Calculated properties

r2SCAN run on Ni-site Co at the [1-10] symmetric tilt Σ3 (111) grain boundary in CsCl-type NiAl, on a Ni site at a distance of 1.2 Å from the grain boundary plane, 1 solute atom per 0.57 nm² of boundary (remark: not checked against measurements) finished: E_seg relative to a substitutional site in bulk NiAl (negative if bound) = 0.27 eV